r2SCAN+rVV10 predicts that HfVSe2Te2 in P3m1 (P = 1.5 GPa) has a V/N of 25 Å^3/atom.

r2SCAN+D4 predicts that C9H3Br2NO2S in C2/c has a V/N of 14 Å^3/atom.